{"compound": "V5As", "space_group": "Cmmm", "method": "DFT-r2SCAN", "spontaneous magnetization [T]": 0.049, "spin polarization at EF [%]": 8}
{"compound": "IrRh₂Y₃", "space_group": "P4/mmm", "method": "DFT-r2SCAN", "spontaneous magnetization [T]": 0.019, "spin polarization at EF [%]": -2}